| Crystal | Space group | System | Functional | Remark | Result |
|---|---|---|---|---|---|
| H-covered Si(001)-2×1 with rebonded SB steps | - | reaction Ge2H6(g) + H* → GeH3* + GeH4(g) (exchange with a surface group; the molecule's Ge atom gives one of its own H atoms to the leaving group, and takes the surface's) at a surface Si atom that is rebonded to a step, 4.73 nm² cell | transition-state theory on rev-vdW-DF2//r²SCAN+rVV10 | not checked against measurements | log10 of the rate constant of crossing the barrier in s⁻¹ (from the adsorbed state, 800 °C) 7.2; log10 of the rate constant of crossing the barrier in s⁻¹ (from the adsorbed state, 1000 °C) 8.2 |
| InP | - | defect pair of a hydrogen interstitial and carbon incorporated on the phosphorus sublattice (H_i–C_P), in the q = 0 charge state | r²SCAN | such values missed their lab check, which had only other elements; one k-point can split like atoms by about 0.3 eV | initial-state In 3d binding-energy shift from the perfect crystal (mean over 3 atoms 2.4 Å from the defect's centre) -0.27 eV; initial-state In 3d binding-energy shift from the perfect crystal (one atom 2.8 Å from the defect's centre) 0.67 eV; initial-state P 2p binding-energy shift from the perfect crystal (mean over 3 atoms 4.0 Å from the defect's centre) 0.21 eV; initial-state P 2p binding-energy shift from the perfect crystal (mean over 4 atoms 4.1 Å from the defect's centre) -0.05 eV; initial-state P 2p binding-energy shift from the perfect crystal (mean over 3 atoms 4.4 Å from the defect's centre) -0.13 eV |
| dimerized Ge(100)-(2×1) with one terminal Ge-H bond per dimer atom | - | etch step (*Ge)2(*GeH)Ge• + ClF3(g) → (*Ge)2(*GeH)GeF + ClF2(g) (the dangling bond taking F from ClF3), cell area 1.28 nm² | r²SCAN+rVV10 | a structure isn't fully relaxed | change in the cell's outward dipole (after the step, with any gaseous product gone, from the surface before the step) -0.20 e Å |
| bare Cu2O(111) | - | C atom (bonded to H and 2 C) of intact adsorbed acetylacetone (enol), coverage 0.81 per nm² | HSE06 ΔSCF on r²SCAN+rVV10 geometries | not checked against measurements; another termination may be more stable; the surface is metastable, as it has a lower form; includes a rearrangement of the slab; less sure, as electrons probably drifted into a level that the hole pulls down | core-level C 1s binding-energy shift (relative to C bonded to H and 2 C in gaseous Hacac) 0.13 eV |
| monoclinic HfO2 | - | defect pair of zirconium incorporated on the hafnium sublattice and silicon incorporated on the hafnium sublattice (ZrHf–SiHf), charge -1, spin 1/2, about C1 symmetry, nucleus: Hf with 7 O at 2.03 to 2.24 Å, 3.46 Å from the atom with the most spin | HSE | the isotropic part lacks core polarization | isotropic ¹⁷⁷Hf hyperfine coupling a 15.3 MHz; axial ¹⁷⁷Hf hyperfine coupling b (A∥ = a + 2b) 0.95 MHz |
| GaAlSb2 | P-4m2 | titanium interstitial (Ti_i), chemically ordered alloy | HSE | a lower state may be missing; a charge may not be stable; this method missed its lab check on levels | zero phonon line (electron capture at charge +2) 0.85 eV; relaxation energy (electron capture at charge +2) 0.07 eV; emission peak if radiative (electron capture at charge +2) 0.78 eV; emission width at 300 K (electron capture at charge +2) 0.14 eV |
| Ga7AlAs8 | F-43m | potassium incorporated on the aluminum sublattice (KAl), chemically ordered alloy | DD-RSH-CAM | a further charge may be stable | highest stable charge 0.00 e; lowest stable charge -2 e |
| amorphous In-Ga-Zn oxide (In:Ga:Zn = 3:1:2) | - | Zn atom (bonded to 4 O; 3.67 Å from the defect) at an O vacancy with one H 4.4 Å away (charge -1; as H on metal; the missing O was bonded to 3 In; the metals nearest to the vacant site are In at 1.5 Å, In at 2.2 Å, Ga at 2.5 Å, In at 2.7 Å and In at 3.5 Å) | HSE06 on r²SCAN geometries | such values missed their lab check; a learned potential made the glass; it may ionize in a larger cell; metals trap two of the electrons, and in HSE06 such forms are almost never as stable as charge +1; includes a lasting rearrangement of the glass | quadrupole coupling C_Q of ⁶⁷Zn -12.8 MHz |
| amorphous InGaO_x (In/Ga = 3/1) | - | In atom (with a share of the trapped electrons; neighbours O at 2.11, 2.13, 2.16 and 2.40 Å; nearest metal In at 2.86 Å; 1.75 Å from the defect) at an O vacancy with one H 3.2 Å away (charge -1; as H on metal; the missing O was bonded to 4 In; the metals nearest to the vacant site are In at 1.8 Å, In at 1.8 Å, In at 2.4 Å, In at 3.8 Å and In at 3.8 Å) | LAK on r²SCAN geometries | such values missed their lab check, which had only other elements; a learned potential made the glass; metals trap two of the electrons, and in HSE06 such forms are almost never as stable as charge +1 | quadrupole coupling C_Q of ¹¹⁵In -345 MHz; field-gradient asymmetry η 0.64 |
| O_i point defect near the interface of a-Hf0.5Zr0.5O2 on a-SiO2 | - | d = 1.2 Å from interface 1 into a-Hf0.5Zr0.5O2, bonding: 3 Zr (q = +1), 3 Zr (q = -2) | TASK | one site in one model; a metastable level in HSE06; the glass itself may hold the carrier; includes a wider rearrangement of the stack; the defect moves or rebonds away from this site; the same calculation in HSE06 missed its lab check | transition level above valence band of amorphous Hf0.5Zr0.5O2 (-1/-2) 0.65 eV |
| additional indium atom in the amorphous Ti42Si8N50 matrix | - | optimized from starting points in the largest free-volume pockets, avg. over sites | RPBE on r²SCAN geometries | not checked against measurements; a learned potential made the glass | solution energy (against bulk In) 1.41 eV |
| densified amorphous SiO2 | - | reaction Si-O + HCl → Si-Cl + H-O of one molecule with one Si-O bond, mean over 3 typical bonds | PBE0-D3(BJ) on r²SCAN+rVV10 geometries | barely checked against measurements; the glass is a bond-switching model; probably about 0.2 eV too low, to judge by coupled cluster on molecules; at some sites the attacked bond doesn't fully break | transition-state energy (relative to the free gas and the empty glass) 2.40 eV; activation barrier (from the molecule's lowest state beside the bond) 1.20 eV |